First-principles data

Formula & Space group & Theory & Mean atomic volume [Å³ per atom] \\
\hline
CsAlAs2S5 & C2 & r²SCAN+rVV10 & 27.9 \\